Computed values

TASK on r2SCAN geometries gives InSb (space group F-43m) doped with 4.5×10²⁰ cm⁻³ Si occupying 3.12% of the In sublattice (periodically repeated neutral impurity, at the pure host's r2SCAN+rVV10 lattice constants, SOC not included) (remark: the same calculation in HSE06 missed its lab check) a calculated shift in bandgap energy from the undoped to the doped crystal (host-like band edges) of -0.112 eV. DFT (r2SCAN) gives a free-standing 5.06 nm thick (110) film of NiAl (space group Pm-3m) (25 atomic layers, 300 K, current along [001]) (remark: not checked against measurements) a ballistic-limit G/W (chemical potential shift Δμ = -0.2 eV) of 61.4 G₀/nm, a ballistic-limit G/W (chemical potential shift Δμ = -0.1 eV) of 60.2 G₀/nm, a ballistic-limit G/W (chemical potential shift Δμ = +0.1 eV) of 58.4 G₀/nm and a ballistic-limit G/W (chemical potential shift Δμ = +0.2 eV) of 55.9 G₀/nm. r2SCAN with half a core hole predicts that an O atom (neighbours Ga at 1.76 Å (which has 4 O), Ga at 1.77 Å (4 O); 3.58 Å from the defect) at an O vacancy (charge +2; the missing O was bonded to 3 Ga and 1 Zn; nearest metals Ga at 2.4 Å, Ga at 2.4 Å, Ga at 2.5 Å, Zn at 2.7 Å and Zn at 3.0 Å) in amorphous Ga-Zn oxide (Ga:Zn = 2:1) (1 eV broadening, energy scale calibrated to ZnO's measured peak) (remark: such values missed their lab check; a learned potential made the glass; includes a lasting rearrangement of the glass) has an O K-edge onset energy (σ = 0.25 Mb) of 531.65 eV, an E_centroid (O K-edge XAS, 528–548 eV) of 538.94 eV, a position of the 1st of 3 absorption peaks at the O K edge of 534.5 eV, an O K-edge absorption peak energy (2nd of 3 peaks) of 538.6 eV and an O K-edge absorption peak energy (3rd of 3 peaks) of 545.9 eV. transition-state theory on r2SCAN+rVV10 predicts that a single Zr atom adsorbed on Au(100) (remark: this method missed its lab check on barriers; the adatom is metastable, as it's lower once it enters or rearranges the surface) has a surface-diffusion hop rate per path, lowest-barrier direction, 25 °C of 6.3e-12 s⁻¹, a surface-diffusion hop rate per path, lowest-barrier direction, 100 °C of 3.8e-07 s⁻¹, a surface-diffusion hop rate per path, lowest-barrier direction, 250 °C of 0.11 s⁻¹ and a surface-diffusion hop rate per path, lowest-barrier direction, 400 °C of 120 s⁻¹. hybrid DFT (HSE06) gives an interface-adjacent H interstitial at the coherent Al₀.₂₅Ga₀.₇₅As/GaAs(001) heterointerface (z = 7.0 Å into GaAs from interface 2, at charge +1 1 As and 1 Ga neighbours, at charge -1 1 Ga neighbours) (remark: one site in one model; a metastable level; this method missed its lab check) a defect transition level above the valence band of GaAs for charge +1 → 0, without lattice relaxation after the transition of 1.47 eV, a lattice relaxation energy following the vertical +1 → 0 transition of 0.24 eV, a defect transition level above the valence band of GaAs for charge 0 → +1, without lattice relaxation after the transition of 0.88 eV, a lattice relaxation energy following the vertical 0 → +1 transition of 0.36 eV and a ΔQ between the relaxed geometries of charge states +1 and 0 of 2.9 amu^½ Å. hybrid DFT (HSE06) predicts that Lu on Hf's site next to Ta on Hf's site in monoclinic HfO2 (space group P21/c) (charge -1, spin 1/2, about C1 symmetry, nucleus: Hf with 7 O at 2.06 to 2.25 Å, 3.43 Å from the atom with the most spin) (remark: hardly checked against measurements for such a metal; the isotropic part lacks core polarization) has an isotropic hyperfine coupling constant of ¹⁷⁷Hf of 11.0 MHz and a ¹⁷⁷Hf anisotropic hyperfine parameter b (A∥ = a + 2b) of 0.29 MHz. optB88-vdW//rev-vdW-DF2 predicts that H adatom on Al-terminated θ-CuAl₂(001) with 8.2 N per nm² preadsorbed (slab area 1.46 × 10⁻¹⁴ cm² per cell) (remark: the same calculation in rev-vdW-DF2 missed its lab check on clean surfaces; the surface itself rearranges; the layer rearranges into a lower form than its reference; the search may have missed a lower arrangement of the layer; may include a further rebuilding of the surface) has a reaction energy of formation from gaseous H₂ of -0.23 eV and a coverage-induced change in adsorption energy from the clean surface (positive if weaker) of -0.09 eV. rev-vdW-DF2 predicts that the reaction CH3NH2* → CH3NH* + H* on Al/Cu-terminated η2-CuAl(001) (axes b < c < a) (remark: not checked against measurements) has an energy change of the surface reaction, each species adsorbed on its own of -0.21 eV. PBEsol ΔSCF on r2SCAN+rVV10 geometries predicts that a surface Si atom (bonded to 3 N, and to I of the adsorbate; 0.3 Å below the adsorbate-free surface's top heavy atom) beside reacted SiH2I2 (split into H2ISi (on N and Si) and I (on Si)) on bare β-Si3N4(0001) (coverage 0.67 per nm²) (remark: its lab check passed, but had no case like this; the surface is metastable, as it has a lower form; other products may be lower) has a Si 2p3/2 core ionization energy (relative to the vacuum level of the surface with no adsorbate, calibrated using one experimental peak) of 106.96 eV and a Si 2p3/2 core-level shift with respect to the substrate line of 0.24 eV. DD-PBE0 on HSE06 geometries gives Pd_Ga in GaP (charge 0, spin 3/2, about Td symmetry, nucleus: Ga with 4 P at 2.36 to 2.37 Å, 3.84 Å from the atom with the most spin, mean of 12 alike) (remark: the ground state is unsure; the isotropic part lacks core polarization) a Fermi contact term for ⁶⁹Ga of 7.46 MHz and an anisotropic part (A∥ − a_iso)/2 of the ⁶⁹Ga hyperfine interaction of 1.81 MHz. r2SCAN+rVV10//rev-vdW-DF2 predicts that H₂O(ad) → OH(ad) + H(ad) on EtCp/Rh(111) (EtCp precoverage 1.9 × 10¹⁴ cm⁻²) (slab area 1.57 × 10⁻¹⁴ cm² per cell) (remark: the same calculation in rev-vdW-DF2 missed its lab check on clean surfaces' barriers; the slab's lower magnetic state isn't used) has a reaction barrier measured from the adsorbed reactant of 0.71 eV, a transition-state energy relative to the separately adsorbed products of 0.96 eV and a TS energy vs. gas-phase reactant of 0.20 eV. harmonic transition-state theory on RPBE//rev-vdW-DF2 gives the reaction Si2Cl6* → SiCl2SiCl3* + Cl* on Si-terminated IrSi(011) (axes b < a < c) precovered with 3.8 PF3 per nm² (slab area 1.57 × 10⁻¹⁴ cm² per cell) (remark: the saddle has no imaginary mode on a rigid slab; the saddle is mainly another motion than the bond's breaking; may be too fast, as any rise to the separated fragments isn't counted; the reactant is unbound in this method, so this means little) a lg(k_fwd/s⁻¹) at 200 °C of -10.2, a lg(k_fwd/s⁻¹) at 300 °C of -6.3 and a lg(k_fwd/s⁻¹) at 400 °C of -3.5. optB88-vdW//rev-vdW-DF2 gives the reaction MoF₅* + SiCl₃* → MoF₄* + SiCl₃F* on tetragonal MoSi₂(110) with a mixed Mo/Si termination (remark: this method puts whole depositions too far uphill) an energy change of the surface reaction, each species adsorbed on its own of -1.02 eV. r2SCAN+rVV10 gives the etch step *Zn + *OH + HF(g) + H2O(g) → *Zn-F + H2O(g) + H2O(g) (HF turning OH into H2O, with H2O as the proton's relay) on hydroxylated w-ZnO(0001), bridging OH 5.6 nm⁻² (simulation box with 1.08 nm² in-plane area) (remark: not checked against measurements; the polar slab has an unscreened field) a ΔE_rxn (separated reactants → separated products, best site found) of -0.50 eV. LAK on r2SCAN geometries gives a Ga atom (bonded to 5 O at 1.85 to 2.11 Å) (the lower in coupling of 2 such) in amorphous InGaO_x (In/Ga = 1/2) (pristine structure from quench run 3) (remark: such values missed their lab check; a learned potential made the glass) a NQCC C_Q for Ga-71 of -14.8 MHz. DFT (r2SCAN) gives an O atom (bonded to 4 Zn; 3.53 Å from the defect) at an O vacancy (charge +2; the missing O was bonded to 2 Ga and 2 Zn; nearest metals Zn at 2.1 Å, Ga at 2.5 Å, Ga at 2.6 Å, Ga at 2.6 Å and Zn at 2.7 Å) in amorphous GaZnO_x (Ga/Zn = 1/2) (remark: such values missed their lab check; a learned potential made the glass) a nuclear quadrupole coupling constant C_Q of ¹⁷O of 2.15 MHz and an electric field gradient asymmetry parameter of 0.64.